DFT results

Q: What does r2SCAN+rVV10 with HSE06 band edges give for Pnma ZrPtGe(001) on P42/mnm ZnF2(110) (remark: this method failed a lab check: a barrier's change between two metals on one substrate)?
A: The Φ_Bn is 0.515 eV and the Φ_Bp is 5.64 eV.

Task: estimate the r2SCAN+rVV10 with HSE06 band edges result for Ag2BaS2 (0001) contacted by Hf3Te2 (001) (remark: this method failed a lab check: a barrier's change between two metals on one substrate).
Answer: Φ_Bn 1.01 eV and Φ_Bp 0.977 eV